Q: What does HSE give for Sr(OH)Cl·4H2O [P-1]?
A: The high-frequency dielectric constant is 2.37, the refraction index is 1.54, the birefringence is 0.028, the R (below Eg) is 0.045 and the electronic polarizability volume is 11.6 Å³ per formula unit.

Task: estimate the HSE result for Cu3YS3 [P-31m].
Answer: high-frequency dielectric constant 7.49, refraction index 2.74, birefringence 0.142, R (below Eg) 0.216 and electronic polarizability volume 19.9 Å³ per formula unit